Computed values

We ran r2SCAN+rVV10 on the band of the Mo-C stretch of C bonded to Mo and O (mixed with the torsion of NH2 bonded to Si; the lower in wavenumber of 2 such; one mode per cell) at the reacting site after the step Mo(CO)6 → Mo(CO)5* + CO on β-Si3N4(0001) surface terminated with 6.0 NH2 and 6.0 NH per nm² (1.5 nm² surface cell) (remark: such values missed their lab check in r2SCAN+rVV10; the product may have lower forms; less sure, as it couples to atoms that were held) and found that its harmonic vibrational frequency is 424 cm-1 and its harmonic frequency with H replaced by D is 424 cm-1.